First-principles data

* atomic H adsorbed on GaN(0001), with three Cl for every four top Ga atoms, surface coverage 0.95 /nm²: r2SCAN+rVV10 (remark: the slab has an unscreened polarization field; a bond of the surface opens) shortest H-N bond length between adsorbate and surface 1.03 angstrom
* atomic H adsorbed on bare AlN(10-10), coverage 1.08 per nm²: r2SCAN+rVV10 shortest H-N bond length between adsorbate and surface 1.02 angstrom
* atomic H adsorbed on TiN(111), with a full layer of NH in the places of the next N, surface coverage 1.08 /nm²: RPBE (remark: an idealized termination) shortest H-N bond length between adsorbate and surface 1.02 angstrom